Calculated properties

Task: estimate the HSE result for a nearest-neighbor Y_Hf–Si_Hf pair in hafnon (HfSiO₄) (charge state -2, total spin 1/2, approximate point group C1).
Answer: combined contribution of all hafnium atoms to the net spin magnetisation 0.01 electrons, combined contribution of all oxygen atoms to the net spin magnetisation 0.34 electrons, combined contribution of all silicon atoms to the net spin magnetisation 0.65 electrons and combined contribution of all yttrium atoms to the net spin magnetisation 0.00 electrons

Task: estimate the r²SCAN result for an added Co atom in a-ZrSiO₄ (charge +1 e, most stable site in each amorphous cell, cell-averaged) (remark: a learned potential made the glass).
Answer: Bader effective charge of Co, positive for electron loss 0.91 e and total magnetic moment 2 Bohr magnetons

Q: What does r²SCAN give for cubic AlP (No. 216) (stretched along [100], otherwise unconstrained)?
A: The transverse strain along [010] at 1% tensile strain is -0.3 %, the transverse strain along [010] at 2.5% tensile strain is -0.8 %, the transverse strain along [010] at 5% tensile strain is -1.5 %, the transverse strain along [010] at 7.5% tensile strain is -2.2 %, the transverse strain along [010] at 10% tensile strain is -2.8 % and the transverse strain along [010] at 12.5% tensile strain is -3.3 %.

Q: What does HSE give for a nearest-neighbor Hf_Al–C_N pair in AlN (charge +1, spin 1/2, about C3v symmetry, nucleus: Al with 4 N at 1.88 to 1.95 Å, 7.05 Å from the atom with the most spin) (remark: the isotropic part lacks core polarization)?
A: The isotropic component of the aluminum-27 hyperfine interaction is 0.36 MHz and the ²⁷Al dipolar hyperfine coupling b (A_∥ = a_iso + 2b) is 0.30 MHz.

Task: estimate the r²SCAN result for an O atom (bonded to 4 Zn; 2.89 Å from the defect) at an O vacancy (charge +2; the missing O was bonded to 4 Zn; nearest metals Zn at 1.9 Å, Zn at 1.9 Å, Zn at 2.1 Å, Zn at 2.3 Å and Zn at 3.4 Å) in amorphous oxide of In and Zn in the atomic ratio 1:5 (remark: such values missed their lab check; a learned potential made the glass; includes a lasting rearrangement of the glass).
Answer: ¹⁷O C_Q -2.34 MHz and EFG asymmetry parameter η 0.39

Q: What does HSE06 band edges on the r²SCAN+rVV10 line-up give for a shorted capacitor of polar (Pca21) Hf0.5Zr0.5O2 (001) between W(110) electrodes (8 cation planes thick, ordered alloy, bcc W strained to fit the film, abrupt single-domain model, polarization counted from cubic fluorite, with V in place of all the outermost cations and 1/2 O added for each outermost cation at its top interface, polarized toward the top interface) (remark: this method missed its lab check; sensitive to spin)?
A: The Schottky barrier for electrons Φ_Bn (P away from the contact) is 2.05 eV, the electron injection barrier at the electrode to which the polarization points is 2.96 eV, the p-type SBH (polarization away from the interface) is 3.74 eV and the Schottky barrier for holes Φ_Bp (P toward the contact) is 2.83 eV.

Q: What does PBEsol on rescaled r²SCAN geometries give for Pᵢ in orthorhombic ZrSi₂ (No. 63) (P pushes one Si aside and takes its lattice position, P2 atmosphere at 1 bar, barring compound formation) (remark: not checked against measurements)?
A: The log10 of the phosphorus solubility (atoms per host atom) at 100 °C is -28.5, the log10 of the phosphorus solubility (atoms per host atom) at 400 °C is -17.8 and the log10 of the phosphorus solubility (atoms per host atom) at 800 °C is -12.7.

Q: What does r²SCAN give for an O atom (bonded to 2 In and 1 Ga; to 2 In, 1 Ga and 1 Zn without the defect; 3.67 Å from the defect) at interstitial H (charge +1; as a hydroxyl; nearest metals In at 2.4 Å, In at 2.6 Å, Ga at 3.0 Å, In at 3.1 Å and In at 3.3 Å) in amorphous InGaZnO_x (In/Ga/Zn molar ratio 3/2/1) (remark: not checked against measurements; a learned potential made the glass; without the cell's charged background, about 0.2 eV higher per unit of positive charge; with the core hole its sign may differ)?
A: The initial-state contribution to the O 1s binding energy shift from the average over O atoms in the defect-free film is -0.01 eV and the O 1s binding energy shift in the initial-state approximation, relative to the same atom without the defect is 0.18 eV.

Q: What does HSE06 ΔSCF on r²SCAN+rVV10 geometries give for a surface F atom (bonded to Si, and to Al of the adsorbate; 0.1 Å above the adsorbate-free surface's top heavy atom) beside intact adsorbed AlCl3 on fluorine-passivated Si(100)-2×1 surface with a single F on every dimer atom (adsorption density 0.85 nm⁻²) (remark: its lab check passed, but had no case like this; at best metastable, as a reacted form is lower)?
A: The F 1s binding energy (referenced to the vacuum level of the adsorbate-free surface, calibrated to one measured line) is 693.42 eV.

Q: What does GGA-PBEsol give for a lone Pt adatom on stepped Zr(0001) at the B step (triangular microfacet)?
A: The energy change on moving from the terrace to the foot of the step is -0.358 eV.

Task: estimate the RPBE//rev-vdW-DF2 result for CH₃CH₂OH(a) → CH₃CH₂O(a) + H(a) on Ru(0001) precovered with 1.3 hexafluoroacetylacetonato ligands/nm² (1.59 nm² cell, hfac: hexafluoroacetylacetonate) (remark: the barrier may be too high, as the path starts above the reactants' lowest state; the clean surface's cell may differ in width).
Answer: ΔE_TS relative to the clean surface (gas-phase reference for both) 0.12 eV

Q: What does HSE06 on r²SCAN geometries give for an O atom (bonded to 1 In and 2 Ga; 2.52 Å from the defect) at an O vacancy holding one H (charge -1; as H on metal; the missing O was bonded to 1 In and 2 Ga; nearest metals Ga at 1.3 Å, Ga at 1.8 Å, In at 2.4 Å, Ga at 3.1 Å and Ga at 3.6 Å) in amorphous oxide of In and Ga in the atomic ratio 1:5 (remark: such values missed their lab check; a learned potential made the glass; the structure isn't a minimum in HSE06; it may ionize in a larger cell; metals trap two of the electrons, and in HSE06 such forms are almost never as stable as charge +1)?
A: The ¹⁷O C_Q is 4.27 MHz.

Task: estimate the r²SCAN on HSE06 geometries result for a nearest-neighbor V_C–V_C pair in cubic diamond (C) (charge -1, spin 1/2, about Cs symmetry, nucleus: C with 3 C at 1.50 Å, 2.64 Å from the atom with the most spin) (remark: may be spin-contaminated; in a test radical the isotropic part was over 25% off the all-electron value).
Answer: isotropic ¹³C hyperfine coupling constant 258 MHz and ¹³C anisotropic hyperfine parameter b (A∥ = a + 2b) 42.2 MHz

Task: estimate the PBE0-D3(BJ)//ωB97X-D3(BJ) result for the gas-phase ligand exchange Ru(CH2CHCH2)2(cod) + SiH3N(CH3)2 → Ru(CH2CHCH2)(N(CH3)2)(cod) + SiH3CH2CHCH2 (cod: 1,5-cyclooctadiene) (remark: not checked against measurements).
Answer: H(products) − H(reactants) at 298 K 139.3 kJ/mol

Q: What does r²SCAN give for diffusion of the Mo vacancy along the coincidence interface of tetragonal MoSi2(110) with Ti(0001) (commensurate 4:9 supercell, rotated 0.1°, with Ti strained 2.8%/2.5%) (remark: this method missed its lab check; an idealized interface; metastable, as the host can rebuild around the defect)?
A: The segregation energy of the defect from the MoSi₂ lattice interior (negative = trapped at the boundary) is -2.59 eV.

Task: estimate the r²SCAN result for a Zn atom (bonded to 3 O and 1 H; to 5 O without the defect; 1.72 Å from the defect) at an O vacancy holding one H (charge +1; as H on metal; the missing O was bonded to 1 Ga and 3 Zn; nearest metals Zn at 1.7 Å, Zn at 2.3 Å, Zn at 2.5 Å, Zn at 2.6 Å and Ga at 3.3 Å) in amorphous oxide of Ga and Zn in the atomic ratio 1:2 (remark: not checked against measurements; a learned potential made the glass; includes a lasting rearrangement of the glass; without the cell's charged background, about 0.2 eV higher per unit of positive charge; with the core hole its sign may differ).
Answer: initial-state contribution to the Zn 1s binding energy shift from the average over Zn atoms in the defect-free film 0.65 eV and Zn 1s binding energy shift in the initial-state approximation, relative to the same atom without the defect 0.62 eV

Task: estimate the PBE0-D3(BJ)//ωB97X-D3(BJ) result for the gas-phase dissociation Pd(NH2)(acac) → Pd(NH2) + acac (acac: acetylacetonato) (remark: not checked against measurements).
Answer: bond dissociation energy at 0 K 2.88 eV

Task: estimate the r²SCAN ΔSCF on r²SCAN+rVV10 geometries result for a C atom (bonded to H and 2 C, and to 3 W of the surface) of intact adsorbed Mo(C6H6)2 on clean W(110) surface (adsorption density 0.88 nm⁻²) (remark: its lab check passed, but had no case like this; partly dissociated, with a bond stretched by over 18%).
Answer: binding energy of the C 1s photoemission line (zero at the Fermi level, calibrated using one measured line) 284.88 eV

Task: estimate the GGA-PBEsol result for zb-AlN:Be,Ge with Be on 25% and Ge on 25% of cation sites (unstressed, disorder represented by a single Al₂₄Be₁₂Ge₁₂N₄₈ quasirandom cell) (remark: not checked against measurements).
Answer: total energy relative to the wurtzite structure 14.8 meV per formula unit

Task: estimate the r²SCAN result for a nearest-neighbor Nᵢ–Al_Ga pair in GaN (charge +3, C3v symmetry, atom: the defect's Al, with 5 N and 3 Ga as neighbours).
Answer: maximum eigenvalue of the atom's 3×3 on-site Hessian block (all other atoms frozen) 24.5 eV/Å², intermediate principal value of the onsite force-constant tensor Φ_ii (all other atoms clamped) 24.5 eV/Å² and minimum principal value of the onsite force-constant tensor Φ_ii (all other atoms clamped) 14.5 eV/Å²

Task: estimate the r²SCAN result for an O vacancy filled by one H in amorphous In-W-Zn oxide, In:W:Zn atomic ratio 3:1:2 (H attached to both Zn (1.64 Å) and In (2.06 Å), 2.80 Å from the closest O, charge state q = +1) (remark: a learned potential made the glass; this method's wavenumbers just missed their lab check).
Answer: highest-frequency H vibrational mode (harmonic) 1502 cm^-1 and QTAIM charge of H -0.44 e

Q: What does HSE06 ΔSCF on r²SCAN+rVV10 geometries give for an N atom (in C12H29N3Ta; bonded to 2 C and Ta) of the adsorbed product of the step O-H* + Ta(NtBu)(NEt2)3 → O-Ta(NtBu)(NEt2)2* + HNEt2 on amorphous InGaZnO₄ with 6.9 OH groups/nm² (adsorption density 0.86 nm⁻²) (remark: not checked against measurements; one small patch, and a learned potential made the glass; the surface is metastable, as it has a lower form; the product may have lower forms)?
A: The ΔE_B(N 1s) w.r.t. N bonded to 2 C and Ta in gas-phase Ta(NtBu)(NEt2)3 is -0.57 eV.

Q: What does r²SCAN+rVV10 give for initially unpassivated rhodium (100) surface with bromine adsorbed to an areal density of 3.5 atoms/nm² (A = 1.15 nm² per surface cell) (remark: its electronic state is in doubt)?
A: The mean net atomic charge (Bader) of added Br with 4 Rh neighbours is -0.30 e and the mean length of the Br-Rh bonds formed by added Br with Rh coordination number 4 is 2.601 Å.

Task: estimate the r²SCAN+rVV10//rev-vdW-DF2 result for the reaction 1/2 Al(CH3CH(CH2)CH3)3(g) + IrCl(CO)3(g) → Ir(s) + 1/2 Al(CH3CH(CH2)CH3)Cl2(g) + CH3C(CH2)CH3(g) + 3 CO(g) + 1/2 H2(g) (remark: this method missed its lab check, putting depositions too far uphill).
Answer: reaction energy from total electronic energies 1.66 eV, ΔG at 200 °C with each gas at 1 bar -1.01 eV, ΔG at 300 °C with each gas at 1 bar -1.50 eV and ΔG at 400 °C with each gas at 1 bar -1.99 eV

Task: estimate the HSE06 ΔSCF on r²SCAN+rVV10 geometries result for an S atom (in O2S; bonded to 2 O, and to C of the surface) of reacted SO2 (turned into CH3O2S (with CH3 from the slab, on Si)) on α-cristobalite SiO₂(101) surface with 2.4 OSi(CH3)3 and 2.4 OH groups per nm² (adsorption density 0.61 nm⁻²) (remark: not checked against measurements; one of several forms of this termination; other products may be lower).
Answer: E_B(S 2p3/2) − E_B(S 2p3/2 of S bonded to 2 O in gas-phase SO₂) -3.38 eV

Q: What does LAK on r²SCAN geometries give for an O atom (bonded to 3 In and 1 Zn; 3.55 Å from the defect) at an O vacancy (charge 0; the missing O was bonded to 1 In, 1 Ga and 2 Zn; nearest metals Zn at 1.8 Å, In at 1.9 Å, Zn at 1.9 Å, Ga at 2.5 Å and Zn at 3.4 Å) in amorphous InGaZnO_x (In/Ga/Zn molar ratio 1/1/2) (remark: such values missed their lab check; a learned potential made the glass; the sign means little, as η is near 1)?
A: The ¹⁷O C_Q is -1.26 MHz.

Task: estimate the harmonic transition-state theory on rev-vdW-DF2 result for NbI₅* → NbI₄* + I* on Si-terminated NbSi₂(101̄2) with 13.7 Si/nm² preadsorbed (lateral cell area: 1.53 nm²) (remark: this method missed its lab check on clean surfaces' barriers; the layer has a lower arrangement that the search missed; the barrier may be too high, as the path starts above the reactants' lowest state; no saddle was found on the path; may be too fast, as any rise to the separated fragments isn't counted).
Answer: log10 of the reactive sticking coefficient at 300 °C 0.0

Q: What does r²SCAN ΔSCF give for an O atom (neighbours Ga at 1.94 Å (which has 4 O), Zn at 2.05 Å (4 O), In at 2.20 Å (6 O), In at 2.22 Å (5 O); 2.48 Å from the defect) at an O vacancy holding one H (charge -1; as H on metal; the missing O was bonded to 1 In and 2 Ga; nearest metals In at 1.8 Å, Ga at 1.8 Å, Ga at 2.4 Å, Zn at 2.8 Å and In at 2.9 Å) in amorphous In-Ga-Zn oxide (In:Ga:Zn = 2:3:1) (remark: not checked against measurements; a learned potential made the glass; metals trap two of the electrons, and in HSE06 such forms are almost never as stable as charge +1; without the cell's charged background, about 0.2 eV higher per unit of positive charge)?
A: The XPS chemical shift ΔE_b of the O 1s level relative to its mean in the defect-free film is -0.65 eV.

Q: What does binary-encounter-Bethe (BEB) theory on Hartree-Fock orbitals with an ωB97M-V threshold give for gaseous Rh(iPr-amd)(C2H4) (name: (N,N'-diisopropylacetamidinato)(ethylene)rhodium) (remark: not checked against measurements)?
A: The maximum total electron ionization cross section σ_max is 35.9 Å² and the electron energy at the ionization cross section maximum is 76 eV.

Task: estimate the r²SCAN molecular dynamics result for a primary Sb recoil in Sb₂Te₃ (tetradymite, 6 Te neighbours, 140 atoms, 0 K, r2SCAN+rVV10 lattice, kick direction [-0.38 -0.62 1 0.15], 31° off the nearest bond, impact parameter 1.5 Å at the Te atom 2.6 Å downstream, one simulation after a 7.57 eV kick).
Answer: PKA kinetic energy at t = 866.24 fs 0.01 eV and PKA kinetic energy at t = 1293.74 fs 0.24 eV

Q: What does CCSD(T)//ωB97X-D3(BJ) give for the homogeneous gas-phase protolytic reaction between ZrClI₃ and HI producing ZrI₄ and HCl (remark: the same calculation in ωB97M-V missed its lab check on transition metals' reaction enthalpies)?
A: The H(products) − H(reactants) at 298 K is 5.6 kJ/mol.

Q: What does r²SCAN ΔSCF on r²SCAN+rVV10 geometries give for a C atom (bonded to O and 2 C; one of 2 alike) of intact adsorbed 2,2,6,6-tetramethyl-3,5-heptanedione (enol) on hydroxylated m-HfO₂(1̄11) with terminal and bridging OH coverages of 2.3 and 2.3 nm⁻² (adsorption density 0.57 nm⁻²) (remark: not checked against measurements; at best metastable, as a reacted form is lower; less sure, as electrons probably drifted into a level that the hole pulls down)?
A: The core-level C 1s binding-energy shift (relative to C bonded to O and 2 C in gaseous Hthd, a mean over 2 such atoms) is 0.20 eV and the final-state (screening) part of the C 1s shift (relative to C bonded to O and 2 C in gaseous Hthd, a mean over 2 such atoms) is -1.20 eV.